Simulation summary

RbScO2 (I-42d, tetragonal) by PBEsol => lowest Γ-point phonon frequency excluding acoustic modes (imaginary reported as negative) 71.39 cm⁻¹, average high-frequency dielectric constant 3.288, polarization-averaged long-wavelength refractive index 1.813, birefringence n_∥ − n_⊥ relative to the optic axis -0.028